First-principles data

When RbAgSe [P6_3/mmc] is calculated with r2SCAN+rVV10, the Rb 4p orbital occupancy per atom is 6.0, the band center ε_4p − E_VBM of occupied Rb states is -11.37 eV, the Ag 4d orbital occupancy per atom is 9.9, the band center ε_4d − E_VBM of occupied Ag states is -4.09 eV, the Se 4p orbital occupancy per atom is 5.1 and the band center ε_4p − E_VBM of occupied Se states is -2.41 eV.
We ran r2SCAN+U on LiTl2CoF6 [Immm] and found that its F 2p orbital occupancy per atom is 5.7 and its band center ε_2p − E_VBM of occupied F states is -3.32 eV.
We ran r²SCAN on Tl2AlF5 [Cmcm] and found that its Tl 6s orbital occupancy per atom is 1.8, its band center ε_6s − E_VBM of occupied Tl states is -1.84 eV, its Tl 6p orbital occupancy per atom is 0.4, its band center ε_6p − E_VBM of occupied Tl states is -3.03 eV, its Al 3p orbital occupancy per atom is 0.6 and its band center ε_3p − E_VBM of occupied Al states is -4.49 eV.
When CsCaPuBr6 [P-31c] is calculated with r2SCAN+U, the Cs 5p orbital occupancy per atom is 6.0, the band center ε_5p − E_VBM of occupied Cs states is -7.38 eV, the Pu 6d orbital occupancy per atom is 1.8, the Pu 5f orbital occupancy per atom is 5.2, the band center ε_5f − E_VBM of occupied Pu states is -0.57 eV and the Br 4p orbital occupancy per atom is 5.5.
When FeHfF6 [Immm] is calculated with r2SCAN+U, the Fe 3d orbital occupancy per atom is 6.1, the band center ε_3d − E_VBM of occupied Fe states is -3.33 eV, the Hf 5d orbital occupancy per atom is 1.4, the band center ε_5d − E_VBM of occupied Hf states is -6.37 eV, the F 2p orbital occupancy per atom is 5.6 and the band center ε_2p − E_VBM of occupied F states is -5.47 eV.
We ran r²SCAN on ZrCoZn4 [Pmma] and found that its Zr 4d orbital occupancy per atom is 3.6, its occupied Zr 4d band center relative to the Fermi level is -2.02 eV, its Co 3d orbital occupancy per atom is 8.1, its occupied Co 3d band center relative to the Fermi level is -1.84 eV, its Zn 3d orbital occupancy per atom is 10 and its occupied Zn 3d band center relative to the Fermi level is -7.46 eV.
We ran r2SCAN+rVV10 on BaAsS3 [Pna21] and found that its Ba 5p orbital occupancy per atom is 6.0, its occupied Ba 5p band center relative to the Fermi level is -12.21 eV, its As 4s orbital occupancy per atom is 1.6, its occupied As 4s band center relative to the Fermi level is -11.73 eV, its As 4p orbital occupancy per atom is 2.8 and its S 3p orbital occupancy per atom is 4.8.
When Rh3PtGe4 [Pm] is calculated with r²SCAN, the Ge 4p orbital occupancy per atom is 2.6 and the occupied Ge 4p band center relative to the Fermi level is -3.87 eV.
When La5Ir19P12 [P-62m] is calculated with r²SCAN, the P 3p orbital occupancy per atom is 3.4 and the occupied P 3p band center relative to the Fermi level is -6.20 eV.
When CaLaAgTe3 [P2_1/m] is calculated with r2SCAN+rVV10, the Ag 4d orbital occupancy per atom is 9.9, the band center ε_4d − E_VBM of occupied Ag states is -4.18 eV, the La 5d orbital occupancy per atom is 1.9, the La 4f orbital occupancy per atom is 0.2, the band center ε_4f − E_VBM of occupied La states is -1.29 eV and the Te 5s orbital occupancy per atom is 1.8.
When NdCuS2 [P2_1/c] is calculated with r²SCAN, the Nd 5d orbital occupancy per atom is 1.9, the Cu 3d orbital occupancy per atom is 9.7, the band center ε_3d − E_VBM of occupied Cu states is -2.04 eV, the S 3p orbital occupancy per atom is 4.8 and the band center ε_3p − E_VBM of occupied S states is -3.23 eV.
We ran r2SCAN+rVV10 on Tl4SIF [P21/m] and found that its I 5p orbital occupancy per atom is 5.2, its band center ε_5p − E_VBM of occupied I states is -2.13 eV, its F 2p orbital occupancy per atom is 5.6 and its band center ε_2p − E_VBM of occupied F states is -4.66 eV.
We ran r²SCAN on Ca5In [C2/m] and found that its In 5s orbital occupancy per atom is 1.7, its occupied In 5s band center relative to the Fermi level is -5.14 eV, its In 5p orbital occupancy per atom is 3.5 and its occupied In 5p band center relative to the Fermi level is -1.30 eV.
When K2SrMnF6 [P2_1/c] is calculated with r2SCAN+U, the K 3p orbital occupancy per atom is 6.0, the band center ε_3p − E_VBM of occupied K states is -12.60 eV, the Mn 3d orbital occupancy per atom is 5.1, the band center ε_3d − E_VBM of occupied Mn states is -1.65 eV, the F 2p orbital occupancy per atom is 5.8 and the band center ε_2p − E_VBM of occupied F states is -3.90 eV.
We ran r²SCAN on Sr2Ag2SeSF2 [P4mm] and found that its Ag 4d orbital occupancy per atom is 9.9, its band center ε_4d − E_VBM of occupied Ag states is -3.55 eV, its Se 4p orbital occupancy per atom is 5.1, its band center ε_4p − E_VBM of occupied Se states is -2.08 eV, its S 3p orbital occupancy per atom is 5.2 and its band center ε_3p − E_VBM of occupied S states is -2.34 eV.
We ran r²SCAN on Nb3W13 [Amm2] and found that its Nb 4d orbital occupancy per atom is 4.3, its occupied Nb 4d band center relative to the Fermi level is -2.51 eV, its W 5d orbital occupancy per atom is 4.9 and its occupied W 5d band center relative to the Fermi level is -2.84 eV.
When Ca5Si2As6 [Pbam] is calculated with r²SCAN, the Si 3p orbital occupancy per atom is 2.5, the As 4s orbital occupancy per atom is 1.7, the band center ε_4s − E_VBM of occupied As states is -10.47 eV, the As 4p orbital occupancy per atom is 4.4 and the band center ε_4p − E_VBM of occupied As states is -2.35 eV.
When Ti2VMn5B2 [P4/mbm] is calculated with r²SCAN, the B 2p orbital occupancy per atom is 2.8 and the occupied B 2p band center relative to the Fermi level is -3.79 eV.
When C20H6F10N2 [P-1] is calculated with r2SCAN+rVV10, the F 2p orbital occupancy per atom is 5.2 and the band center ε_2p − E_VBM of occupied F states is -6.78 eV.
We ran r²SCAN on HfNbCAs [P-3m1] and found that its Hf 5d orbital occupancy per atom is 3.0, its Nb 4d orbital occupancy per atom is 4.1, its occupied Nb 4d band center relative to the Fermi level is -3.64 eV, its C 2p orbital occupancy per atom is 3.3, its occupied C 2p band center relative to the Fermi level is -4.17 eV and its As 4s orbital occupancy per atom is 1.5.
When ScFe2Ga2C [P4/mmm] is calculated with r²SCAN, the Sc 3d orbital occupancy per atom is 1.9, the occupied Sc 3d band center relative to the Fermi level is -2.05 eV, the Fe 3d orbital occupancy per atom is 6.7, the occupied Fe 3d band center relative to the Fermi level is -2.93 eV, the Ga 4s orbital occupancy per atom is 1.1 and the occupied Ga 4s band center relative to the Fermi level is -7.65 eV.
We ran r²SCAN on BaSrCa2Au [P4/mmm] and found that its Ba 5p orbital occupancy per atom is 6.0, its occupied Ba 5p band center relative to the Fermi level is -14.30 eV, its Au 5d orbital occupancy per atom is 9.8 and its occupied Au 5d band center relative to the Fermi level is -5.07 eV.
When C12H8CoN10 [C2/m] is calculated with r2SCAN+rVV10, the Co 3d orbital occupancy per atom is 7.4, the band center ε_3d − E_VBM of occupied Co states is -1.50 eV, the C 2p orbital occupancy per atom is 2.3, the band center ε_2p − E_VBM of occupied C states is -6.06 eV, the N 2p orbital occupancy per atom is 3.2 and the band center ε_2p − E_VBM of occupied N states is -5.01 eV.
We ran r²SCAN on Sc2IrO6 [P4_2/mnm] and found that its Sc 3d orbital occupancy per atom is 1.1, its band center ε_3d − E_VBM of occupied Sc states is -3.47 eV, its Ir 5d orbital occupancy per atom is 6.0, its band center ε_5d − E_VBM of occupied Ir states is -5.22 eV, its O 2p orbital occupancy per atom is 4.9 and its band center ε_2p − E_VBM of occupied O states is -3.14 eV.